Simulation summary

Calculations on an ordered monolayer of the thiol C6H6S (R-SH → RS* + ½ H2, R = phenyl) on adsorbate-free Cu(100) surface (surface density 4.51 molecules per nm², 2 in each cell) with rev-vdW-DF2 (remark: not checked against measurements) yield a surface work function prior to functionalisation of 4.81 eV.